Simulation summary

Ti2BrI5 [Amm2], Se substituting for I (site 2 of 3), 1 in 20 by rVV10 → density of states within about 0.4 eV of the Fermi energy 0.685 states/eV per atom, spin polarization around the Fermi energy 4.51 %, total magnetization of the cell 0.965 Bohr magnetons, largest local magnetic moment (spin contribution) 0.278 Bohr magnetons
La4Al3O10 [No. 139], O-site C (site 3 of 4), 10% C by LDA → density of states within about 0.4 eV of the Fermi energy 0.178 states/eV per atom
TaWV2S8 [Pmm2] by r2SCAN+rVV10 → density of states within about 0.4 eV of the Fermi energy 0.271 states/eV per atom, spin polarization around the Fermi energy -27.10 %, largest local magnetic moment (spin contribution) 1.360 Bohr magnetons
Ta2Sn3S2Se8 [No. 156], S-site P (next to 3 Ta), 1 in 6 by r2SCAN+SOC → density of states within about 0.4 eV of the Fermi energy 0.294 states/eV per atom
SrMoNiP2 [No. 119], neutral Ni self-interstitial, 25-atom cell by GGA-PBEsol → density of states within about 0.4 eV of the Fermi energy 0.537 states/eV per atom
Sc2Cu2Bi [P4/mbm], neutral Sc-on-Bi antisite, 30-atom cell by GGA-PBEsol → density of states within about 0.4 eV of the Fermi energy 0.685 states/eV per atom
Nb3Si2 [P4/mbm], Ag substituting for Si, 1 in 12 by GGA-PBEsol → density of states within about 0.4 eV of the Fermi energy 0.538 states/eV per atom
Sr3Ti2AlO9 [No. 164] by optPBE-vdW → density of states within about 0.4 eV of the Fermi energy 0.386 states/eV per atom